formula; space group; system; functional; remark; result; measured
YRe2SiC; Cmcm, no. 63; -; r²SCAN+rVV10; doubtful: it includes the strain energy of another functional's geometry; enthalpy of formation -0.56 eV/atom; -
CdHgS2; P3m1, no. 156; -; DFT-PBEsol; -; enthalpy of formation -0.40 eV/atom; -
Pt2Pd2GeSi3; Pm, no. 6; gold on the platinum site (next to 3 Ge, 4 Pd and 3 Si), 25% Au-doped; AM05; -; density of states within about 0.4 eV of the Fermi energy 0.308 states/eV per atom; -
LaY5Nb2O14; C2/m, no. 12; -; DFT-PBEsol; doubtful: it includes the strain energy of another functional's geometry; enthalpy of formation -3.43 eV/atom; -
t-hafnium(IV) oxide; -; (100)-oriented surface, d_slab = 8.9 Å; DFT-r2SCAN; -; calculated band gap 3.72 eV; bulk HfO2 (phase not stated): band gap = 5.78 eV
WMoN2; R3, no. 146; -; DFT-PBE; -; density of states within about 0.4 eV of the Fermi energy 0.450 states/eV per atom; -
rhombohedral tetraaluminium tricarbide; -; germanium on the aluminum site (site 1 of 2), 1 out of 16; DFT-HSE06; doubtful; "total magnetization of the cell 0.000 μ_B; maximum local spin moment 0.000 μ_B"; -
YSc2InN4; I-4m2, no. 119; (100)-oriented surface, d_slab = 11.6 Å; PET-OMat-S (machine-learned potential); -; γ_surf 0.89 J m-2; -
ScYO3; Cm, no. 8; -; MACE-MPA-0 (machine-learned potential); -; enthalpy of formation -3.58 eV/atom; -
K2AlInTe4; I-42m, no. 121; -; DFT (LDA); -; effective mass of electrons 0.28 m_0; -
InGaAlAs3; P3m1, no. 156; neutral missing arsenic atom (next to 3 Al and 1 In), calculated in a cell of 24 atoms; PBE0; doubtful: the step to a band edge, which was taken from another method's bands, may not hold here; calculated energy gap between occupied and unoccupied states 0.000 eV; -
W6Cr7; R-3m, no. 166; -; DFT-PBE; -; enthalpy of formation 0.06 eV/atom; -
indium monophosphide (InP); -; film with its surfaces parallel to the (110) planes, approximately 8 Å thick, with Sb on the outermost P sites; PW91; -; E_vac − E_VBM 4.33 eV; -
bcc indium metal; -; (110)-oriented surface, d_slab = 13.4 Å; DFT-PBE; -; work function Φ 3.83 eV; In (phase not stated): work function = 4.12 eV (polycrystal or average over low-index faces)
MgCd2S2Se; Cm, no. 8; neutral magnesium interstitial, -2.4% biaxial strain in the (11-20) plane of the ordered structure, 24-atom supercell, referenced to the pure elements; DFT-PBE; doubtful: it includes the strain energy of another functional's geometry; defect formation energy 1.54 eV; -
scandium orthoaluminate (ScAlO3); R3c, no. 161; -; DFT-PBE; -; Debye temperature derived from elastic moduli 763.9 K; -
BiSb3I12; R3, no. 146; -; AM05; -; effective mass of electrons 0.76 m_0; -
GaAl2N3; -; (010) film, about 14 Å thick ({110} on the underlying cubic axes), with Sc for the outermost Al; DFT (LDA); -; calculated direct band gap 1.596 eV; -
zinc-blende AlP; F-43m; (110) surface, 5.8 Å film; PW91; -; electron affinity (EA) 5.22 eV; -
FeNi2; I4/mmm, no. 139; -; DFT-PBE; -; "single-crystal elastic constant C12 76.44 GPa; single-crystal elastic constant C13 149.3 GPa; single-crystal elastic constant C33 274.2 GPa; single-crystal elastic constant C44 123.1 GPa; maximum local spin moment 2.645 μ_B"; -
InGaAl2N4; Pm, no. 6; neutral antisite aluminum on the indium sublattice, calculated in a cell of 32 atoms; DFT-PBEsol; -; "mean radial shift ⟨Δr⟩ of the defect's first neighbours (negative if inward) -0.199 Å; largest atomic shift in the host crystal 0.210 Å"; -
aluminium nitride (AlN); -; (10-10)-oriented surface, d_slab = 8.1 Å; HSE06@PBE; -; calculated direct band gap 3.916 eV; bulk AlN (2H, P63mc): band gap = 6.2 eV (direct)
Sn2GeSe6; P-31m, no. 162; 2D sheet, 2-layer slab; PBEsol+D3; -; electron affinity (EA) 5.34 eV; -
epsilon-Au3In; -; tin on the indium site, 12.5% Sn-doped; DFT-r2SCAN; -; "unit-cell edge length a 4.724 Å; lattice constant b 6.006 Å; lattice parameter c 5.219 Å; average of the 12 shortest interatomic distances from the doping site 2.989 Å; relative change in mean atomic volume 0.322 %"; -